First-principles data

Compound & Space group & Case & Functional & Remark & Result & observed \\
\hline
CaMnSnO4 & Pmc2_1 & - & r2SCAN+U & - & density 5.38 g/cm³; energy above competing phases 18 meV/atom & - \\
CuCd2GaSe4 & I-42m & temperature: 300, grain: 20 & Boltzmann equation in PET-MAD, on a structure that the potential relaxed and DFT didn't & - & share of the lattice thermal conductivity that is tunnelling between modes at 300 K by the Boltzmann equation in a learned potential 3.07 %; share of the heat-carrying phonons' scattering that is by four-phonon collisions at 300 K by the Boltzmann equation in a learned potential 16.5 %; free path beyond which half of the heat is carried at 300 K by the Boltzmann equation in a learned potential 109.0 nm; lattice thermal conductivity along a at 300 K by the Boltzmann equation in a learned potential 3.86 W/(m K); lattice thermal conductivity along b at 300 K by the Boltzmann equation in a learned potential 3.86 W/(m K); lattice thermal conductivity along c at 300 K by the Boltzmann equation in a learned potential 3.87 W/(m K) & - \\
Mg5SeS4 & I4/m & temperature: 600, bands: hse06, carriers: electrons, doping: 19 & strained cells' levels (r2SCAN, without spin-orbit coupling) & - & electrons' deformation potential 2.5 eV & - \\
RuSb2O6 & P42/mnm & - & r2SCAN & - & volume 11.7 Å³ per atom & - \\
Hf2Ge & I4/mcm & - & Eliashberg theory (on r2SCAN's linear response, with PBEsol's spin-orbit correction) & - & Sommerfeld coefficient γ in r2SCAN, with any correction for spin-orbit coupling 3.96 mJ/(mol K²); superconducting temperature by anisotropic Eliashberg theory in r2SCAN, with any correction for spin-orbit coupling 0.0 K; electron-phonon coupling λ 0.29; superconducting temperature by isotropic Eliashberg theory 0.0 K; product of λ and the phonons' mean square energy in r2SCAN, with any correction for spin-orbit coupling 76 meV²; logarithmic mean energy of the phonons that couple in r2SCAN, with any correction for spin-orbit coupling 14.4 meV & - \\
stillwellite-type LaSiBO5 & P3_1 & - & r2SCAN & - & shear modulus 68 GPa; Young's modulus 178 GPa & - \\
AgTeO3 & P2_1/m & - & r2SCANh & - & static dielectric constant 22.2 & - \\
Ga2GeS & I-42d & - & r2SCAN+rVV10 & - & lattice thermal conductivity along a at 300 K by the Boltzmann equation in r2SCAN 10.82 W/(m K); lattice thermal conductivity along b at 300 K by the Boltzmann equation in r2SCAN 10.82 W/(m K); lattice thermal conductivity along c at 300 K by the Boltzmann equation in r2SCAN 10.68 W/(m K); free path beyond which half of the heat is carried at 300 K by the Boltzmann equation in r2SCAN 120.5 nm; mean lattice thermal conductivity with one isotope of each element at 300 K by the Boltzmann equation in r2SCAN 11.01 W/(m K); share of the heat-carrying phonons' scattering that is by four-phonon collisions at 300 K by the Boltzmann equation in r2SCAN 9.0 % & - \\
Ca2Hf7O16 & R-3 & - & r2SCAN & - & density 8.64 g/cm³; energy above competing phases 3 meV/atom; cohesive energy 7.51 eV/atom & density = 8.346 g/cm³ (powder) \\
Ni37O40 & I4/mmm & - & r2SCAN+U & - & largest atomic moment 1.66 μB; magnetisation 0.00 T; lead of parallel spins over the best other order -104 meV per magnetic atom & - \\
AgCu2PSe4 & I-42m & - & HSE06 & - & magnetic moment 0.00 μB per atom & - \\
Hf3SnO8 & P1 & - & r2SCANh & without LO-TO splitting & highest zone-center phonon 781 cm⁻¹ & - \\
ZrTa2C3 & P-3m1 & - & r2SCAN & - & formation energy -0.83 eV per atom & - \\
rhombohedral BiAlO3 & R3c & - & r2SCAN+rVV10 & - & bulk modulus 144 GPa & - \\
K3Se2S & P-62m & - & AMSET without the carriers' screening of phonons (r2SCAN's bands fitted to HSE06's, with spin-orbit coupling) & - & mobility of electrons at 600 K by AMSET 8 cm²/(V s); peak power factor with electrons at 600 K by AMSET 5.9 μW/(cm K²); Seebeck coefficient with 10¹⁹ electrons per cm³ at 600 K by AMSET -393 μV/K; peak figure of merit with electrons at 600 K for an assumed lattice 0.25; mobility of electrons at 600 K by AMSET along the second-best axis 1 cm²/(V s); rate at which polar phonons scatter electrons in the pure crystal at 600 K 526.6 per ps & - \\
ScHf5N6 & C2/m & - & r2SCAN & - & magnetic moment 0.00 μB per atom & - \\